First-principles data

[rev-vdW-DF2] surface step Rh(acac)3* → Rh(acac)2* + acac* on a slab of Rh(111) carrying 5.7 preadsorbed CO per nm², 1.57 nm² cell, acac: acetylacetonate (remark: the saddle has no imaginary mode on a rigid slab; DFT didn't follow the whole path): Rh–O distance in the transition state, breaking bond = 2.30 Å, Bader charge on the adsorbate in the transition state (net) = -0.14 e, zero-point vibrational energy correction to the forward reaction barrier = -0.03 eV